{"formula": "cobalt distannide (CoSn2)", "sg": "I4/mcm, tetragonal", "xc": "PBEsol+DMFT", "calculated band gap [eV]": 0.00}
{"formula": "C9H9ClO3", "sg": "P2_1, monoclinic", "case": "external pressure of 2 GPa", "xc": "MS0", "calculated band gap [eV]": 3.32}